[DFT-PBEsol] orthorhombic barium magnesium arsenide (BaMg2As2) (space group Fddd): bulk modulus = 47 GPa
[DFT-r2SCAN] monoclinic AlAsO4 (aluminum arsenate) (space group P2/c): theoretical band gap = 3.5 eV
[DFT-PBEsol] AgCu (space group R-3m): elastic Debye temperature = 288.1 K
[WC] orthorhombic Au-Ni-Ag-In compound Au2NiAg3In2 (space group C222): density of states within about 0.4 eV of the Fermi level = 0.402 states/eV per atom
[DFT-r2SCAN] cubic cobalt platinum nitride (Co3PtN) (space group Pm-3m) (remark: doubtful; without LO-TO splitting): highest zone-center phonon frequency = 601 cm-1
[DFT-HSE06] CsAgH3 (space group I4/mmm): mean electron effective mass = 1.25 m_e
[DFT-PBEsol] CaMgAl4 (space group F-43m): Drude plasma energy (mean over directions) = 6.631 eV, resistivity times mean free path, ρλ (mean over directions) = 9.826 10⁻¹⁶ Ω m², Poisson's ratio (Hill average) = 0.311, longitudinal speed of sound in a polycrystal = 6.323 km/s, transverse speed of sound in a polycrystal = 3.314 km/s, elastic Debye temperature = 407.8 K
[SOGGA] tetragonal Li5PS (space group P4/mmm): lowest optical phonon at the zone centre (negative if imaginary) = 171.3 cm⁻¹, mean electronic relative permittivity = 5.938, long-wavelength refractive index (mean over directions) = 2.437, birefringence (extraordinary less ordinary index) = -0.008
[DD-r²SCANH] tetragonal CsNa2BN2 (space group I4/mmm): theoretical band gap = 4.7 eV
[WC] tetragonal TlPO4 (thallium(III) phosphate) (space group I-4): theoretical band gap = 2.0 eV
[PET-OMat-S (machine-learned potential)] cubic Ir-Rh compound Ir7Rh (space group Fm-3m): formation energy = 0.0 eV/atom
[WC] orthorhombic lanthanum bismuth indium oxide (LaBiIn2O6) (space group Imm2) (remark: doubtful: it includes the strain energy of another functional's geometry): formation energy = -1.9 eV/atom
[DFT-PBEsol] infinite-layer CaCuO2, (110) plane strained biaxially by -1.6%: phonon-limited resistivity at 300 K = 6 μΩ cm
[DFT-HSE06] trigonal W3VSi2C6 (space group P3m1): formation energy = 0.4 eV/atom
[DFT-PBEsol] rhombohedral zinc mercury titanium oxide (ZnHgTi2O6) (space group R3), ε_[0001] = -1.2%, uniaxial: theoretical smallest direct gap = 2.551 eV
[DFT-HSE06] rhombohedral B4PAs2Sb (space group R3m), (11-20) plane strained biaxially by -0.5%: theoretical smallest direct gap = 2.469 eV, energy relative to the unstrained cell = 0.799 meV/atom, mean in-plane stress, positive in tension = -1.830 GPa
[DFT-HSE06] tetragonal Zr-Ru compound Zr5Ru3 (space group P4/mmm): density of states within about 0.2 eV of the Fermi level = 0.528 states/eV per atom
[DFT-HSE06] orthorhombic Ag-Al compound Ag4Al (space group Immm), pressure: 10 GPa: volume = 16 Å³/atom
[PET-OMAD-S (machine-learned potential)] tetragonal Au-Cd compound Au3Cd2 (space group I4/mmm), in the Au3Ag2 lattice (remark: without LO-TO splitting): highest zone-center phonon frequency = 162 cm-1
[HISS] YCuOTe (space group P4/nmm) (remark: doubtful): hole mass (harmonic mean over directions) = 0.428 m_e
[HISS+SOC] orthorhombic Ba-Na-Cd-In compound Ba6NaCd2In3 (space group Immm), (010) plane strained biaxially by +2%: density of states within about 0.4 eV of the Fermi level = 0.714 states/eV per atom, energy relative to the unstrained cell = 2.838 meV/atom, mean in-plane stress, positive in tension = 0.544 GPa
[DFT-HSE06] tetragonal calcium iridium ruthenium silicide (CaIrRuSi2) (space group I-4m2): formation energy = -1.0 eV/atom
[HISS+SOC] orthorhombic indium telluride (In2Te) (space group Cmcm), (100) plane strained biaxially by -2%: volume = 30 Å³/atom
[MACE-MPA-0 (machine-learned potential)] tetragonal Y-Pd-Ag compound Y2PdAg (space group P4/mmm): volume = 23 Å³/atom